Task: estimate the DD-PBE0 on HSE06 geometries result for titanium incorporated on the boron sublattice (Ti_B) in cubic boron nitride (charge 0, spin 1/2, about D2d symmetry, nucleus: B with 4 N at 1.53 to 1.58 Å, 2.61 Å from the atom with the most spin, mean of 4 alike).
Answer: isotropic ¹¹B hyperfine coupling a -0.60 MHz, axial ¹¹B hyperfine coupling b (A∥ = a + 2b) 1.26 MHz, quadrupole coupling eQVzz/h of ¹¹B 0.31 MHz and net spin on the atom (in its Voronoi cell) 0.002 electrons